HSE predicts that the Li–As complex (LiGa–AsN) in hexagonal gallium nitride (charge +1, spin 1/2, about C1 symmetry, nucleus: Ga with 3 N at 1.91 to 1.94 Å and 1 As at 2.46 Å, 2.46 Å from the atom with the most spin) (remark: a lower, rearranged state exists; the isotropic part lacks core polarization) has an A_iso(⁶⁹Ga) of 38.7 MHz and a Ga-69 dipolar hyperfine constant A_dip (A∥ = A_iso + 2A_dip) of 17.4 MHz.